Calculated properties

monoclinic Mn₂V₃O₈ in C2/m, no. 12 was studied in hybrid DFT (HSE06), where its computed E_g^dir equals 2.04 eV.

monoclinic CaGa₄O₇ in C2/c, no. 15 was studied in hybrid DFT (HSE06), where its electron Fermi-surface complexity factor calculated with the HSE06 hybrid functional equals 1, its smallest principal electron effective mass (HSE06) equals 0.37 m0, its maximum eigenvalue of the electron effective mass tensor at the HSE06 level equals 0.39 m0, its HSE06 minimum direct CB1–CB2 splitting near the CBM equals 2.84 eV, its assured Fermi surface complexity factor for electrons from HSE06 equals 1 and its assured electron density-of-states effective mass (HSE06) equals 0.38 m0.

Within r2SCAN+rVV10, verneite (Na₂Ca₃Al₂F₁₄) is found to have a shear modulus of 31 GPa and an elastic modulus (E) of 79 GPa.

Within DFT (r2SCAN), NaAg7Cr8Hf8S32 in Fmm2 is found to have a shear modulus of 27 GPa and an elastic modulus (E) of 72 GPa.

rhombohedral In₂Ti₅N₃ in R3̄m, no. 166 was studied in DFT (r2SCAN), where its cell volume per atom equals 13.3 A^3/atom.

tetragonal Cu₂BeGeS₄ in I4̄2m, no. 121 was studied in hybrid DFT (HSE06), where its computed E_g^dir equals 1.60 eV.

InSb was studied in r2SCAN+rVV10, where its particle elongation (Gibbs–Wulff construction) equals 1, its degree of flatness of the equilibrium particle shape equals 1, its average surface energy of the equilibrium crystal shape equals 0.568 J m-2, its formation energy of a 5 nm nanoparticle equals -0.043 eV per atom and its Wulff shape sphericity Ψ equals 0.94.

trigonal ordered CuIn₀.₅Ga₀.₅O₂ in P3̄m1, no. 164 was studied in DFT (r2SCAN), where its total magnetic moment per atom equals 0.00 μB per atom.

Within DFT (r2SCAN), interstitial H in Ti4N5 in I4/m is found to have an E_bind (single H interstitial) of 0.60 eV, a volume occupied by a single inserted H atom of 1.4 Å^3 and a H-induced change in net cell magnetic moment (one atom added) of 0.00 Bohr magnetons.

The (131) surface of Y3N2 in C2/m was studied in r2SCAN+rVV10, where its specific surface energy equals 1.21 J m-2.

Within DFT (r2SCAN), La3Mg7In4 in Immm is found to have a cell volume per atom of 26.6 A^3/atom.

Within DFT (r2SCAN), cubic Rh₇As in Fm3̄m, no. 225 is found to have a relative area of the {100} form in the equilibrium morphology of 10.6 %.

monoclinic ThCCl in C2/m, no. 12 was studied in r2SCAN+rVV10, where its total magnetic moment per atom equals 0.00 μB per atom.

cubic Li₂MgTl in Fm3̄m, no. 225 was studied in r2SCAN+rVV10, where its D_calc equals 5.42 g/cm3, its decomposition energy (negative if stable) equals 31 meV per atom, its cohesive energy (E_coh) equals 2.07 eV per atom and its total density of states (TDOS) at E_F equals 0.29 per eV per atom.

Within DFT (r2SCAN), monoclinic CuV₅O₁₂ in C2, no. 5 is found to have a shear modulus of 32 GPa and an elastic modulus (E) of 84 GPa.

Within DFT (r2SCAN), orthorhombic YPd₂Ga in Pnma, no. 62 is found to have a bulk modulus K of 119 GPa.

Within DFT (r2SCAN), a neutral In vacancy in MgIn2S4 in Fd-3m (In-rich) is found to have an energy of formation of 5.46 eV.

Within r2SCAN, against HSE06's band edges, a fluorine interstitial in β-TaON in P2₁/c, no. 14 is found to have a donor level below the CBM of 1.75 eV, an acceptor energy level E_A measured from the top of the valence band of 1.37 eV and a depth of the defect's deepest level from the nearer band edge of 1.37 eV.

Within RPBE, the (011) surface of CaAg10Al2 in Fmmm is found to have an E_ads(O) from RPBE of -0.955 eV, an E_ads of OOH (RPBE) of 2.57 eV and a relative adsorption energy E_ad(O) − E_ad(OOH) at the RPBE level of -3.53 eV.

Within DFT (r2SCAN), a (111)-oriented A15 Nb₃Sn surface is found to have a WF of 3.93 eV.

Within hybrid DFT (HSE06), Al2SeO6 in P42/mnm is found to have a computed E_g^dir of 3.55 eV and a computed electronic band gap E_g with SOC included of 3.55 eV.

Within DFT (r2SCAN), Ta3In in P4/mmm is found to have a particle elongation (Gibbs–Wulff construction) of 1, a degree of flatness of the equilibrium particle shape of 1.16, a relative area of the most exposed facet family in the Wulff construction of 27 %, an average surface energy of the equilibrium crystal shape of 2.13 J m-2, a formation energy of a 5 nm nanoparticle of 0.315 eV per atom and a Wulff shape sphericity Ψ of 0.94.

The (110) surface of LiTiCoSi in F-43m was studied in DFT (r2SCAN) (remark: on (110), nearest to Li and Ti), where its r2SCAN H₂(g) dissociative chemisorption barrier equals 0.046 eV.

Within DFT (r2SCAN), Pt9Ag17Sb in R3m is found to have a bulk modulus K of 143 GPa.

Within r2SCAN+rVV10, cubic In₂Ir₂O₇ in Fd3̄m, no. 227 is found to have a shear modulus of 89 GPa and an elastic modulus (E) of 236 GPa.

B1 YN was studied in DFT (r2SCAN), where its total magnetic moment per atom equals 0.00 μB per atom.

Within derived from a search for surface states (r2SCAN+rVV10), monoclinic ordered In₀.₂₅Ga₀.₇₅N in Cm, no. 8 (remark: may differ on a face or cut of like energy) is found to have a surface-to-bulk band gap ratio (semilocal DFT) of 49 %.

Within r2SCAN+rVV10, orthorhombic SnBrCl in Pnma, no. 62 is found to have a bulk modulus K of 18 GPa.

Within an optimally tuned hybrid (PBE-based), monoclinic AgCuCdSiS₄ in Pc, no. 7 is found to have a tuned fraction of short-range exact exchange of 29.5 % and a second central moment of the Wannier function used in the tuning procedure of 2.17 Å².

cubic ordered In₀.₂₅Ga₀.₇₅Sb in P4̄3m, no. 215 was studied in HSE06 with spin-orbit coupling where it matters, at 300 K, where its m*_DOS,h (HSE06) equals 0.44 m0.

Within r2SCAN+U, a (001)-oriented Ruddlesden-Popper Sr₃Fe₂O₆ surface is found to have a valence band maximum below the vacuum level of 4.22 eV.

Within DFT (r2SCAN), the (30-31) surface of Ca2Au6Ge3 in P-62m is found to have a specific surface energy of 0.81 J m-2.